Simulation summary

When AlTa2O6 (P4_2/mnm, No. 136) is calculated with derived from Berry phases for the Born charges (r²SCAN), the largest principal Born charge of Ta is 7.03 e.